We ran HSE on V_O–H complex near the a-SiO2/a-InGaZnO4 interface, model 2 (3.4 Å into the amorphous InGaZnO4 from interface 2) (remark: one site in one model; includes a wider rearrangement of the stack; a lower structure may be missing; the passivant doesn't stay bonded at the defect; its depth differs with its charge; not checked against measurements) and found that its binding energy (positive if bound) relative to interstitial H 5.0 Å into the amorphous InGaZnO4 (Fermi level at the VBM of amorphous InGaZnO4) is 0.36 eV.